Calculated properties

1. β-ZrF4(-111), ligand transfer F* + Ga(CH3)3 → CH3* + GaF(CH3)2, which hands CH3 to a top Zr atom (originally bonded to 6 F), 1.80 nm² cell: RPBE//r2SCAN+rVV10 (remark: r2SCAN+rVV10 missed its lab check on barriers; a higher saddle may lie on the way; a lower path may exist; a more strongly bound state lies off this path) largest cumulative energy rise from any state to a later one on the reaction and desorption pathway 1.17 eV
2. wurtzite GaN co-doped with Mg (6.25% of cation sites) and W (2.08% of cation sites), zero stress, single Ga₄₄Mg₃WN₄₈ SQS, homogeneous polarization switching via the nonpolar h-BN-like phase: r2SCAN+rVV10 VTS per cation 22.31 Å^3, axial ratio c/a at the transition state 1.406, calculated band-gap energy (at the transition state) 1.6 eV
3. hydroxylated α-cristobalite SiO₂(101) (single silanols, 4.9 OH/nm²), band of the Hf-O stretch of OH bonded to Hf (mixed with the bend of OH bonded to Hf; the 3rd highest in wavenumber of 3 such; 2 modes per cell) at the reacting site before the step Hf-O-H* + AlMe3 → Hf-O-AlMe2* + CH4 (earlier: HfCl4 binds at O-H and loses Cl as HCl, then H2O replaces the grafted group's Cl with OH, releasing HCl (three times)), 1.6 nm² supercell: PBEsol (remark: such values missed their lab check in r2SCAN+rVV10) intensity-weighted band center in the harmonic approximation 531 1/cm
4. gas-phase dissociative electron attachment e⁻ + W(O)Et4 → W(O)Et3 + C2H5⁻: ωB97M-V//ωB97X-D3(BJ) (remark: not checked against measurements) thermodynamic threshold energy at 0 K 1.99 eV